Calculated properties

rhombohedral cerium monoxide in R3m, No. 160, at 6 GPa; PBEsol (remark: not the ground state); change in volume -5.546 %
trigonal SSe2V2 in P-3m1, No. 164, at 1 GPa; PBE+D3(BJ); change in volume -6.278 %
rhombohedral MoN5Nb4 in R-3m, No. 166, at 10 GPa; PBEsol; change in volume -2.743 %
tetragonal Co4Fe7Ni3 in P4/mmm, No. 123, at 4 GPa; PBEsol; change in volume -1.803 %